Calculated properties

compound & case & theory & remark & surface stress component parallel to the 4.75 Å lattice vector (positive = tensile) [N/m] & surface stress σ_s perpendicular to the 4.75 Å cell vector (negative if compressive) [N/m] & shear surface stress along the 4.75 Å cell edge (absolute value) [N/m] \\
\hline
freestanding rutile-type SnO2 (P42/mnm) nanosheet with (101) faces and a thickness of 3 cation layers & pristine surface & r²SCAN+rVV10 & not checked against measurements & 2.82 & 3.15 & 0.00 \\